{"compound": "reaction Al(CH3CH(CH2)CH3)3(g) + Ni(PF3)4(g) → NiAl(s) + 3 CH3C(CH2)CH3(g) + 4 PF3(g) + 3/2 H2(g)", "method": "RPBE//rev-vdW-DF2", "remark": "this method missed its lab check, putting depositions too far uphill", "ΔE_el for the reaction [eV]": 1.56, "Gibbs free energy of reaction at 200 °C and 1 bar partial pressure of each gas [eV]": -3.82, "Gibbs free energy of reaction at 300 °C and 1 bar partial pressure of each gas [eV]": -4.80, "Gibbs free energy of reaction at 400 °C and 1 bar partial pressure of each gas [eV]": -5.77}
{"compound": "amorphous indium-zinc oxide (2:1 In:Zn)", "system": "O atom (neighbours Zn at 1.92 Å (which has 4 O), In at 2.07 Å (5 O), In at 2.10 Å (6 O), In at 2.42 Å (6 O); 1.86 Å from the defect) at an O vacancy (charge +2; the missing O was bonded to 3 In and 1 Zn; nearest metals Zn at 1.9 Å, In at 2.3 Å, In at 2.6 Å, In at 2.7 Å and In at 3.2 Å)", "method": "r2SCAN ΔSCF", "remark": "not checked against measurements; a learned potential made the glass; without the cell's charged background, about 0.2 eV higher per unit of positive charge", "ΔE_B(O 1s) with respect to the pristine-film O average [eV]": 0.77}
{"compound": "amorphous gallium-zinc oxide (5:1 Ga:Zn)", "system": "O atom (bonded to 2 Ga and 1 Zn; 3.13 Å from the defect) at interstitial H (charge -1; as a hydroxyl; nearest metals Ga at 2.5 Å, Ga at 2.6 Å, Ga at 2.6 Å, Ga at 2.7 Å and Ga at 2.8 Å)", "method": "HSE06 on r2SCAN geometries", "remark": "such values missed their lab check; a learned potential made the glass; metals trap two of the electrons, and in HSE06 such forms are almost never as stable as charge +1", "C_Q(¹⁷O) [MHz]": 5.44}
{"compound": "gas-phase reaction Rh(Me-amd)(CO) + H2O → RhH(Me-amd)(OH)(CO)", "system": "Me-amd: N,N'-dimethylacetamidinate", "method": "PBE0-D3(BJ)//ωB97X-D3(BJ)", "remark": "the same calculation in ωB97M-V missed its lab check on transition metals' reaction enthalpies", "Δ_rH(298 K) [kJ mol⁻¹]": -32.5}
{"compound": "gas-phase dissociation MoCp(NO)⁺ → MoCp⁺ + NO", "method": "ωB97M-V//ωB97X-D3(BJ)", "remark": "not checked against measurements; spin-contaminated", "energy change on dissociation at 0 K [eV]": 2.45}
{"compound": "amorphous SiO2 surface with an OH density of 4.1 nm⁻²", "system": "reaction O-H* + RuCp2 → O-Ru(C5H5)* + CpH (RuCp2 = bis(cyclopentadienyl)ruthenium) at a full inhibitor layer of bis(dimethylamino)dimethylsilane (bound by SiMe2(NMe2)2 + H* → SiC4H12N* + C2H7N; 2.1 per nm²), less one molecule per cell,, A = 1.45 nm², P = 10 Pa", "method": "transition-state theory on HSE06-D3(BJ)//r2SCAN+rVV10", "remark": "not checked against measurements; one patch of a glass that a learned potential made; the reference layer relaxed to a lower form; the slab has a lower form; with estimated vibrations", "activation energy for reaction out of the adsorbed state from the Arrhenius equation at 250 °C [eV]": 2.51, "log10(k/s⁻¹) from the adsorbed state at 250 °C": -12.6, "log k_b (base 10, backward reaction, s⁻¹) at 250 °C": 5.5, "Arrhenius activation energy of the gaseous product's desorption step, 250 °C [eV]": 0.94, "250 °C desorption rate constant of the gaseous product, as log10(k/s⁻¹)": 8.9, "log10 γ (γ = reaction probability per collision) at 250 °C": -22.2}
{"compound": "porous OSG (SiCOH) with CH3/Si = 2/3 (Si27C18O45H54 cell)", "system": "reaction Si-CH3 + HF → Si-F + CH4 of one molecule with one Si-CH3 bond, at one 1.84 Å bond picked for a low transition state, with the attacked Si bonded to O at 1.62, O at 1.62, O at 1.63 and C at 1.84 Å, and the leaving C to H at 1.09, H at 1.09, H at 1.10 and Si at 1.84 Å at angles of 110°, 111° and 111° to the bond", "method": "r2SCAN on r2SCAN+rVV10 geometries", "remark": "the same calculation in r2SCAN+rVV10 missed its lab check on reaction energies; the glass is a bond-switching model", "reaction energy (relative to the gas-phase molecule and pristine glass, by-product in the gas phase, negative if exothermic) [eV]": -1.71}
{"compound": "GaN, layered hexagonal, buckling suppressed by constraint, Gd dopant on 16.7% of cation sites", "system": "on a wurtzite-phase (0001) template at +2% epitaxial strain, single quasirandom Ga40Gd8N48 supercell", "method": "HSE06 on r2SCAN+rVV10 geometries", "remark": "this method missed its lab check; 4f levels left out", "calculated energy band gap (counting any defect levels) [eV]": 2.50}
{"compound": "clean AlAs(110)", "system": "band of the As-H stretch of AsH bonded to three Al (one mode per cell) at the reacting site after the step AsH2C(CH3)3(g) → AsHC(CH3)3* + H* (at two bonded surface atoms (bare Al and bare As)), 1.4 nm² surface cell", "method": "rev-vdW-DF2", "remark": "the product may have lower forms", "harmonic vibrational frequency [1/cm]": 2091}
{"compound": "cubic ZnTe", "system": "interstitial titanium", "method": "r2SCAN+rVV10 with HSE06 band edges", "remark": "a lower state may be missing; spin-orbit coupling matters here, and is left out; less sure for a partly filled d or f shell", "(2+/+) double donor level above the valence band [eV]": 0.74, "(2+/+) double donor level below the conduction band [eV]": 1.58}
{"compound": "PH3(ads) → PH2(ads) + H(ads) on the Rh(211) surface", "method": "harmonic transition-state theory on r2SCAN+rVV10//rev-vdW-DF2", "remark": "the same calculation in rev-vdW-DF2 missed its lab check on barriers; the saddle is mainly another motion than the bond's breaking; the slab's lower magnetic state isn't used", "log10 of the forward rate constant in s⁻¹ at 200 °C": 12.2, "log10 of the forward rate constant in s⁻¹ at 300 °C": 12.2, "log10 of the forward rate constant in s⁻¹ at 400 °C": 12.2, "base-10 logarithm of the per-site reverse rate constant in s⁻¹ at 300 °C and unit coverages": 2.8, "log10 γ at 300 °C, γ = reaction probability per gas-surface collision": 0.0}
{"compound": "atomic Cu adsorbed on Al-terminated θ-CuAl2(001) precovered with 8.2 Cl per nm²", "system": "supercell area of 1.46 nm²", "method": "RPBE//rev-vdW-DF2", "remark": "the same calculation in rev-vdW-DF2 missed its lab check on clean surfaces; the surface itself rearranges; an adsorbed atom has sunk below the surface", "ΔE_f (reference: Cu(s)) [eV]": -0.53, "adsorption energy penalty vs. the clean surface (positive = weaker binding) [eV]": -0.85}
{"compound": "V_O near the a-HfO2/a-InGaZn4O7 interface", "system": "layer: amorphous InGaZn4O7, distance from interface 1: 4.0 Å, bonded atoms: 1 In + 3 Zn", "method": "TASK", "remark": "one site in one model; a nearby site is lower; a lower state of another sort isn't counted; not converged with the cell's size; a lower structure may be missing; the same calculation in HSE06 missed its lab check", "U_eff (q = +1) [eV]": -0.93}
{"compound": "AlHF2(a) → AlHF(a) + F(a) on the Al-terminated (110) face of Al3Ti", "method": "harmonic transition-state theory on r2SCAN+rVV10//rev-vdW-DF2", "remark": "the same calculation in rev-vdW-DF2 missed its lab check on barriers", "log10 of the forward rate constant in s⁻¹ at 200 °C": 5.7, "log10 of the forward rate constant in s⁻¹ at 300 °C": 7.0, "log10 of the forward rate constant in s⁻¹ at 400 °C": 8.0, "base-10 logarithm of the per-site reverse rate constant in s⁻¹ at 300 °C and unit coverages": 11.1, "log10 γ at 300 °C, γ = reaction probability per gas-surface collision": 0.0}
{"compound": "isolated neutral Zn–Zr diatomic system", "system": "spin treatment: unrestricted, state: lowest found", "method": "scalar-relativistic LDA", "remark": "unlike r2SCAN's", "number of excess majority-spin electrons at a distance of 1.4 Å": 2, "number of excess majority-spin electrons at a distance of 1.5 Å": 0.00}
{"compound": "hexagonal Cu3P", "system": "structure optimized with r2SCAN", "method": "HSE06", "average carrier speed at the Fermi level [×10⁵ m/s]": 6.93}
{"compound": "amorphous In-Ga-Zn-O (In:Ga:Zn = 5:1:3)", "system": "O atom (neighbours Ga at 1.79 Å (which has 3 O), Zn at 2.01 Å (4 O), In at 2.16 Å (6 O); 3.21 Å from the defect) at an O vacancy (charge +1; the missing O was bonded to 2 In, 1 Ga and 1 Zn; nearest metals Ga at 2.1 Å, In at 2.2 Å, In at 2.5 Å, Zn at 2.5 Å and In at 3.5 Å)", "method": "HSE06 on r2SCAN geometries", "remark": "not checked against measurements; a learned potential made the glass; the structure isn't a minimum in HSE06; it may ionize in a larger cell; this form is never the stable one in HSE06", "¹⁷O isotropic hyperfine coupling constant [MHz]": -30.6, "principal ¹⁷O hyperfine coupling constant of smallest magnitude [MHz]": -23.2, "intermediate-magnitude principal value of the ¹⁷O hyperfine tensor [MHz]": -23.5, "¹⁷O hyperfine tensor eigenvalue of greatest magnitude [MHz]": -45.1}
{"compound": "elementary step Ir(C2H4)2* + * → Ir(C2H4)* + C2H4* on Ir(211)", "method": "harmonic transition-state theory on optB88-vdW//rev-vdW-DF2", "remark": "the same calculation in rev-vdW-DF2 missed its lab check on barriers", "log10 of the forward rate constant in s⁻¹ at 200 °C": 11.0, "log10 of the forward rate constant in s⁻¹ at 300 °C": 11.3, "log10 of the forward rate constant in s⁻¹ at 400 °C": 11.5, "base-10 logarithm of the per-site reverse rate constant in s⁻¹ at 300 °C and unit coverages": 4.3}
{"compound": "ZrO2 in the antipolar Pbca structure with a cation-site Ti doping level of 6.25%", "system": "epitaxially strained to the (001) plane of the polar phase at +2% biaxial strain, in its own lowest-energy orientation, single Zr30Ti2O64 SQS", "method": "r2SCAN+rVV10", "V per cation [Å^3]": 34.01, "σ_∥ (mean in-plane stress, tensile positive) [GPa]": 7.6}
{"compound": "Si-terminated hexagonal MoSi2(10-11) with one Mo atom 4.6 Å below the surface replaced by Cl", "system": "Cl does not stay on-site when relaxed", "method": "RPBE on rescaled rev-vdW-DF2 geometries", "remark": "the same calculation in rev-vdW-DF2 missed its lab check on pure metals; a host atom moved far off its site", "Cl_Mo defect formation energy with chemical potentials fixed by gas-phase HCl minus ½ H2 for Cl and the elemental solid for Mo [eV]": 5.97}
{"compound": "coherently strained Mo film on bare MgO(100)", "method": "r2SCAN+rVV10", "misfit strain ε_m of the film, referenced to its own bcc (100) (tensile positive) [%]": -5.6}
{"compound": "gas-phase reaction BH2OC(CH3)(CHC(CH3)(O)) → BHOC(CH3)(CHC(CH3)(O)) + H", "method": "ωB97M-V//PBE0-D3(BJ)", "remark": "not checked against measurements", "Δ_rH(298 K) [kJ mol⁻¹]": 245.2}
{"compound": "a free-standing (110) film of 8 cation layers cut from polar orthorhombic (Pca21) HfO2", "system": "polar axis c, with 4 H2O taken up on each face per 36 Å² cell", "method": "r2SCAN+rVV10", "remark": "this method missed its lab check", "specific surface energy (mean of both faces, relative to the crystal and free H2O at 0 K) [J m⁻²]": -0.68, "[E(slab + n H2O) − E(bare slab) − n E(H2O)]/n [eV]": -1.569}
{"compound": "amorphous form of Ga2O3", "system": "O atom (bonded to 3 Ga at 1.81 to 1.93 Å), sample 4, generated by quenching, no defect introduced", "method": "r2SCAN", "remark": "such values missed their lab check; a learned potential made the glass", "C_Q(¹⁷O) [MHz]": 6.31, "electric field gradient asymmetry parameter": 0.26}
{"compound": "gas-phase GeHBr2 fragmenting into GeHBr and atomic bromine", "method": "PBE0-D3(BJ)//ωB97X-D3(BJ)", "remark": "not checked against measurements", "bond dissociation energy D_0 [eV]": 2.16}
{"compound": "H-covered Si(001)-2×1 with rebonded SB steps", "system": "reaction BCl3(g) + H* → BCl2* + HCl(g) (exchange with a surface group; the two bonds swap partners) at a surface Si atom that is rebonded to a step, 4.73 nm² cell", "method": "transition-state theory on HSE06-D3(BJ)//r2SCAN+rVV10", "remark": "not checked against measurements", "log₁₀ of the first-order rate constant for reaction from the adsorbed state, in s⁻¹, at 800 °C": 6.1, "log₁₀ of the first-order rate constant for reaction from the adsorbed state, in s⁻¹, at 1000 °C": 7.1}
{"compound": "shorted KNbO3-based FeCAP (P4mm phase, (001) orientation) with Ag(001) electrodes", "system": "17 cation planes thick, ending in KO, fcc Ag strained to fit the film, abrupt single-domain model", "method": "r2SCAN+rVV10", "remark": "this method missed its lab check; sensitive to the k-mesh; carriers spilled into the film in r2SCAN+rVV10, so barriers and fields reflect a pinned band edge, not the interface; includes any change in the interface's bonding", "Φ_n(P away from electrode) − Φ_n(P toward electrode) [eV]": 0.89, "change in electron barrier height on polarisation reversal (away from the electrode minus towards it, rescaled to a thick film) [eV]": 1.72, "effective interfacial screening length [angstrom]": 0.201}
{"compound": "the reaction C2H5* → CH3CH* + H* on Si-terminated C49-TiSi2(021) (axes a < c < b)", "method": "harmonic transition-state theory on RPBE//rev-vdW-DF2", "log10 of the forward rate constant in s⁻¹ at 200 °C": 3.0, "log10 of the forward rate constant in s⁻¹ at 300 °C": 4.7, "log10 of the forward rate constant in s⁻¹ at 400 °C": 5.9, "base-10 logarithm of the per-site reverse rate constant in s⁻¹ at 300 °C and unit coverages": 8.8}
{"compound": "rock-salt MgO with 2 Be for Mg in 16 formula units", "system": "one quasi-random cell, (111) film clamped to the lattice of VN, space group P1, pseudocubic axes a ≤ b ≤ c", "method": "LDA", "remark": "the same calculation in r2SCAN+rVV10 missed its lab check; r2SCAN+rVV10 missed a lab check of how strain shifts anatase's soft mode", "frequency of the soft mode polarized along a [1/cm]": 393, "soft-mode wavenumber along b [1/cm]": 498, "soft phonon frequency for polarization along c [1/cm]": 492, "fractional soft-mode contribution to ε_ion along a": 0.15, "ratio of the soft-mode dielectric strength to the ionic permittivity along b": 0.16, "soft-mode dielectric strength normalised to the sum over all polar phonons (E ∥ c)": 0.11}
{"compound": "gas-phase dissociative electron attachment e⁻ + Sn(O)Me → SnO + CH3⁻", "method": "B2GP-PLYP-D3(BJ)//ωB97X-D3(BJ)", "remark": "not checked against measurements", "0 K thermochemical threshold energy [eV]": 0.23}
{"compound": "RuCp2 adsorbed on bare α-Al2O3(0001)", "system": "coverage 0.73 per nm², intact", "method": "rev-vdW-DF2//r2SCAN+rVV10", "remark": "not checked against measurements", "E_ads (negative for stable adsorption) [eV]": -1.19}
{"compound": "the gas-phase silylation Sc(MeCp)3 + SiH4 → Sc(MeCp)2(SiH3) + MeCpH", "system": "MeCpH: 1-methylcyclopentadiene", "method": "transition-state theory with Eckart tunneling on ωB97M-V//ωB97X-D3(BJ)", "remark": "not checked against measurements", "log10 P_rxn (per collision, T = 100 °C, high-pressure limit)": -19.5, "log10 P_rxn (per collision, T = 200 °C, high-pressure limit)": -16.4, "log10 P_rxn (per collision, T = 300 °C, high-pressure limit)": -14.3, "log10 P_rxn (per collision, T = 400 °C, high-pressure limit)": -12.7}